DFT results

Q: What does DD-r²SCAN give for the N_O-H_i complex in HfSiO4 [#141] (minimum-energy configuration at every charge state) (remark: not checked against measurements)?
A: The minimum principal component of the elastic dipole tensor, charge state +2, Fermi level at the valence band maximum (positive for expansion) is 1.1 eV, the middle eigenvalue of the elastic dipole tensor, charge state +2, E_F at the valence band maximum (positive for lattice expansion) is 7.6 eV and the P_1 in the +2 charge state for E_F = E_v (elastic dipole principal values ordered P_1 ≥ P_2 ≥ P_3, positive for dilatation of the crystal) is 12.6 eV.

Q: What does HSE06 hybrid DFT give for Ge_i in cubic Sc2O3 [#206] (lowest-energy state along the hop path) (remark: not checked against measurements)?
A: The algebraically smallest eigenvalue of P_ij, the elastic dipole tensor, in the 0 charge state (positive if the crystal expands) is 16.0 eV, the intermediate eigenvalue of the elastic dipole tensor in charge state 0 (positive for lattice expansion) is 16.0 eV and the largest principal value of the elastic dipole tensor in charge state 0 (positive for lattice expansion) is 22.0 eV.

Q: What does r2SCAN meta-GGA give for the In_Ga-V_N complex in GaN (minimum-energy configuration at every charge state) (remark: not checked against measurements)?
A: The minimum principal component of the elastic dipole tensor, charge state +1, Fermi level at the valence band maximum (positive for expansion) is 3.1 eV, the middle eigenvalue of the elastic dipole tensor, charge state +1, E_F at the valence band maximum (positive for lattice expansion) is 6.7 eV and the P_1 in the +1 charge state for E_F = E_v (elastic dipole principal values ordered P_1 ≥ P_2 ≥ P_3, positive for dilatation of the crystal) is 7.9 eV.

Task: estimate the DD-r²SCAN result for the Al_La-Ge_La complex in A-type La2O3 (minimum-energy configuration at every charge state) (remark: depends on the cell's size; not checked against measurements).
Answer: minimum principal component of the elastic dipole tensor, charge state -3, Fermi level at the valence band maximum (positive for expansion) 1.3 eV, middle eigenvalue of the elastic dipole tensor, charge state -3, E_F at the valence band maximum (positive for lattice expansion) 10.9 eV and P_1 in the -3 charge state for E_F = E_v (elastic dipole principal values ordered P_1 ≥ P_2 ≥ P_3, positive for dilatation of the crystal) 11.6 eV

Q: What does r2SCAN meta-GGA give for the Al_Si-Al_Si complex in sinoite (Si2N2O) (minimum-energy configuration at every charge state) (remark: the supercell may bias an open shell's anisotropy; not checked against measurements)?
A: The minimum principal component of the elastic dipole tensor, charge state -1, Fermi level at the valence band maximum (positive for expansion) is 7.9 eV, the middle eigenvalue of the elastic dipole tensor, charge state -1, E_F at the valence band maximum (positive for lattice expansion) is 14.9 eV and the P_1 in the -1 charge state for E_F = E_v (elastic dipole principal values ordered P_1 ≥ P_2 ≥ P_3, positive for dilatation of the crystal) is 17.5 eV.

Q: What does HSE06 hybrid DFT give for the Be_Al-V_As complex in AlAs (minimum-energy configuration at every charge state) (remark: not checked against measurements)?
A: The minimum principal component of the elastic dipole tensor, charge state -1, Fermi level at the valence band maximum (positive for expansion) is -20.6 eV, the middle eigenvalue of the elastic dipole tensor, charge state -1, E_F at the valence band maximum (positive for lattice expansion) is -10.1 eV and the P_1 in the -1 charge state for E_F = E_v (elastic dipole principal values ordered P_1 ≥ P_2 ≥ P_3, positive for dilatation of the crystal) is -5.9 eV.

Q: What does DD-r²SCAN give for the Ga_Zr-Nb_Zr complex in baddeleyite (ZrO2) (minimum-energy configuration at every charge state) (remark: the pair may not be bound; the supercell may bias an open shell's anisotropy; not checked against measurements)?
A: The minimum principal component of the elastic dipole tensor, charge state -2, Fermi level at the valence band maximum (positive for expansion) is -10.1 eV, the middle eigenvalue of the elastic dipole tensor, charge state -2, E_F at the valence band maximum (positive for lattice expansion) is 0.0 eV and the P_1 in the -2 charge state for E_F = E_v (elastic dipole principal values ordered P_1 ≥ P_2 ≥ P_3, positive for dilatation of the crystal) is 5.0 eV.

Q: What does HSE06 hybrid DFT give for the Al_Si-V_Si complex in Si (minimum-energy configuration at every charge state)?
A: The minimum principal component of the elastic dipole tensor, charge state +1, Fermi level at the valence band maximum (positive for expansion) is -8.2 eV, the middle eigenvalue of the elastic dipole tensor, charge state +1, E_F at the valence band maximum (positive for lattice expansion) is -3.1 eV and the P_1 in the +1 charge state for E_F = E_v (elastic dipole principal values ordered P_1 ≥ P_2 ≥ P_3, positive for dilatation of the crystal) is -3.1 eV.

Q: What does r2SCAN meta-GGA give for In on Ge's site next to a vacancy of Ge in diamond-cubic Ge [Fd-3m] (in its lowest form at each charge)?
A: The minimum principal component of the elastic dipole tensor, charge state -2, Fermi level at the valence band maximum (positive for expansion) is -18.2 eV, the middle eigenvalue of the elastic dipole tensor, charge state -2, E_F at the valence band maximum (positive for lattice expansion) is -3.2 eV and the P_1 in the -2 charge state for E_F = E_v (elastic dipole principal values ordered P_1 ≥ P_2 ≥ P_3, positive for dilatation of the crystal) is 2.0 eV.

Q: What does DD-r²SCAN give for Mg on Al's site next to Mg on Al's site in θ-Al2O3 [C2/m] (in its lowest form at each charge) (remark: the pair may not be bound; the supercell may bias an open shell's anisotropy; not checked against measurements)?
A: The minimum principal component of the elastic dipole tensor, charge state -1, Fermi level at the valence band maximum (positive for expansion) is 12.8 eV, the middle eigenvalue of the elastic dipole tensor, charge state -1, E_F at the valence band maximum (positive for lattice expansion) is 15.1 eV and the P_1 in the -1 charge state for E_F = E_v (elastic dipole principal values ordered P_1 ≥ P_2 ≥ P_3, positive for dilatation of the crystal) is 19.8 eV.

Task: estimate the DD-r²SCAN result for the F_O-S_O complex in low quartz (SiO2) (minimum-energy configuration at every charge state) (remark: not checked against measurements).
Answer: minimum principal component of the elastic dipole tensor, charge state -1, Fermi level at the valence band maximum (positive for expansion) -4.2 eV, middle eigenvalue of the elastic dipole tensor, charge state -1, E_F at the valence band maximum (positive for lattice expansion) 4.2 eV and P_1 in the -1 charge state for E_F = E_v (elastic dipole principal values ordered P_1 ≥ P_2 ≥ P_3, positive for dilatation of the crystal) 12.7 eV

Task: estimate the HSEsol result for the Sc_Mg-V_Mg complex in MgO (minimum-energy configuration at every charge state) (remark: the supercell may bias an open shell's anisotropy; not checked against measurements).
Answer: minimum principal component of the elastic dipole tensor, charge state +1, Fermi level at the valence band maximum (positive for expansion) 4.5 eV, middle eigenvalue of the elastic dipole tensor, charge state +1, E_F at the valence band maximum (positive for lattice expansion) 5.3 eV and P_1 in the +1 charge state for E_F = E_v (elastic dipole principal values ordered P_1 ≥ P_2 ≥ P_3, positive for dilatation of the crystal) 5.9 eV

Task: estimate the HSE06 hybrid DFT result for the Hf_Al-Si_Al complex in AlN (minimum-energy configuration at every charge state) (remark: not checked against measurements).
Answer: algebraically smallest eigenvalue of P_ij, the elastic dipole tensor, in the 0 charge state (positive if the crystal expands) 7.4 eV, intermediate eigenvalue of the elastic dipole tensor in charge state 0 (positive for lattice expansion) 10.1 eV and largest principal value of the elastic dipole tensor in charge state 0 (positive for lattice expansion) 13.4 eV

Task: estimate the r2SCAN meta-GGA result for the N_O-S_O complex in beta-Ga2O3 [#12] (minimum-energy configuration at every charge state) (remark: not checked against measurements).
Answer: minimum principal component of the elastic dipole tensor, charge state -1, Fermi level at the valence band maximum (positive for expansion) 14.6 eV, middle eigenvalue of the elastic dipole tensor, charge state -1, E_F at the valence band maximum (positive for lattice expansion) 15.4 eV and P_1 in the -1 charge state for E_F = E_v (elastic dipole principal values ordered P_1 ≥ P_2 ≥ P_3, positive for dilatation of the crystal) 20.6 eV

Q: What does r2SCAN meta-GGA give for Lu on Hf's site next to Ti on Hf's site in monoclinic HfO2 [P21/c] (in its lowest form at each charge) (remark: not checked against measurements)?
A: The minimum principal component of the elastic dipole tensor, charge state -1, Fermi level at the valence band maximum (positive for expansion) is -3.5 eV, the middle eigenvalue of the elastic dipole tensor, charge state -1, E_F at the valence band maximum (positive for lattice expansion) is 0.8 eV and the P_1 in the -1 charge state for E_F = E_v (elastic dipole principal values ordered P_1 ≥ P_2 ≥ P_3, positive for dilatation of the crystal) is 4.4 eV.

Task: estimate the r2SCAN meta-GGA result for As on Si's site next to B on C's site in 4H-SiC [P63mc] (in its lowest form at each charge) (remark: not checked against measurements).
Answer: algebraically smallest eigenvalue of P_ij, the elastic dipole tensor, in the 0 charge state (positive if the crystal expands) 9.1 eV, intermediate eigenvalue of the elastic dipole tensor in charge state 0 (positive for lattice expansion) 10.0 eV and largest principal value of the elastic dipole tensor in charge state 0 (positive for lattice expansion) 10.1 eV

Task: estimate the DD-r²SCAN result for the W_Hf-V_O complex in ordered Hf0.5Zr0.5O2 [#7] (ordered alloy, ground-state structure in each charge state) (remark: not checked against measurements).
Answer: minimum principal component of the elastic dipole tensor, charge state +4, Fermi level at the valence band maximum (positive for expansion) -11.6 eV, middle eigenvalue of the elastic dipole tensor, charge state +4, E_F at the valence band maximum (positive for lattice expansion) 1.8 eV and P_1 in the +4 charge state for E_F = E_v (elastic dipole principal values ordered P_1 ≥ P_2 ≥ P_3, positive for dilatation of the crystal) 11.3 eV

Q: What does DD-r²SCAN give for the Cd_In-V_P complex in InP (minimum-energy configuration at every charge state)?
A: The algebraically smallest eigenvalue of P_ij, the elastic dipole tensor, in the 0 charge state (positive if the crystal expands) is -9.4 eV, the intermediate eigenvalue of the elastic dipole tensor in charge state 0 (positive for lattice expansion) is -3.1 eV and the largest principal value of the elastic dipole tensor in charge state 0 (positive for lattice expansion) is -2.0 eV.

Task: estimate the DD-r²SCAN result for the Be_B-H_i complex in BN [#216] (minimum-energy configuration at every charge state) (remark: the pair may not be bound; not checked against measurements).
Answer: minimum principal component of the elastic dipole tensor, charge state -2, Fermi level at the valence band maximum (positive for expansion) 15.8 eV, middle eigenvalue of the elastic dipole tensor, charge state -2, E_F at the valence band maximum (positive for lattice expansion) 19.4 eV and P_1 in the -2 charge state for E_F = E_v (elastic dipole principal values ordered P_1 ≥ P_2 ≥ P_3, positive for dilatation of the crystal) 25.6 eV

Task: estimate the HSE06 hybrid DFT result for the Nb_Sn-Zn_Sn complex in tetragonal rutile SnO2 (minimum-energy configuration at every charge state) (remark: the supercell may bias an open shell's anisotropy; not checked against measurements).
Answer: algebraically smallest eigenvalue of P_ij, the elastic dipole tensor, in the 0 charge state (positive if the crystal expands) -5.6 eV, intermediate eigenvalue of the elastic dipole tensor in charge state 0 (positive for lattice expansion) -2.6 eV and largest principal value of the elastic dipole tensor in charge state 0 (positive for lattice expansion) 8.0 eV

Q: What does r2SCAN meta-GGA give for the N_As-Zn_Ga complex in GaAs (minimum-energy configuration at every charge state)?
A: The minimum principal component of the elastic dipole tensor, charge state -1, Fermi level at the valence band maximum (positive for expansion) is -14.1 eV, the middle eigenvalue of the elastic dipole tensor, charge state -1, E_F at the valence band maximum (positive for lattice expansion) is -14.1 eV and the P_1 in the -1 charge state for E_F = E_v (elastic dipole principal values ordered P_1 ≥ P_2 ≥ P_3, positive for dilatation of the crystal) is -12.9 eV.

Task: estimate the DD-r²SCAN result for the Ca_La-V_O complex in rhombohedral LaAlO3 [#167] (minimum-energy configuration at every charge state) (remark: rough, as the host's stress is far from linear; the pair may not be bound; not checked against measurements).
Answer: minimum principal component of the elastic dipole tensor, charge state -1, Fermi level at the valence band maximum (positive for expansion) -7.8 eV, middle eigenvalue of the elastic dipole tensor, charge state -1, E_F at the valence band maximum (positive for lattice expansion) -2.6 eV and P_1 in the -1 charge state for E_F = E_v (elastic dipole principal values ordered P_1 ≥ P_2 ≥ P_3, positive for dilatation of the crystal) -2.1 eV

Q: What does HSE06 hybrid DFT give for Ti_B in cubic BAs (minimum-energy configuration at every charge state) (remark: not checked against measurements)?
A: The minimum principal component of the elastic dipole tensor, charge state +1, Fermi level at the valence band maximum (positive for expansion) is -1.5 eV, the middle eigenvalue of the elastic dipole tensor, charge state +1, E_F at the valence band maximum (positive for lattice expansion) is 20.1 eV and the P_1 in the +1 charge state for E_F = E_v (elastic dipole principal values ordered P_1 ≥ P_2 ≥ P_3, positive for dilatation of the crystal) is 20.1 eV.

Task: estimate the HSE06 hybrid DFT result for N on O's site next to N on O's site in cubic Y2O3 [Ia-3] (in its lowest form at each charge) (remark: the supercell may bias an open shell's anisotropy; not checked against measurements).
Answer: minimum principal component of the elastic dipole tensor, charge state +2, Fermi level at the valence band maximum (positive for expansion) 0.7 eV, middle eigenvalue of the elastic dipole tensor, charge state +2, E_F at the valence band maximum (positive for lattice expansion) 6.7 eV and P_1 in the +2 charge state for E_F = E_v (elastic dipole principal values ordered P_1 ≥ P_2 ≥ P_3, positive for dilatation of the crystal) 11.6 eV